Computed values

amorphous InGaZnO4 of low density (5.24 g/cm³), O atom (bonded to 2 In and 1 Ga; 3.75 Å from the defect) at interstitial H (charge -1; as a hydroxyl; nearest metals Ga at 2.5 Å, In at 2.8 Å, Zn at 3.1 Å, Ga at 3.2 Å and Zn at 5.4 Å)
functional: DFT (r2SCAN)
remark: such values missed their lab check; a learned potential made the glass; it may ionize in a larger cell; metals trap two of the electrons, and in HSE06 such forms are almost never as stable as charge +1; includes a lasting rearrangement of the glass
¹⁷O quadrupole coupling constant (C_Q): 4.38 MHz
electric field gradient asymmetry parameter: 0.85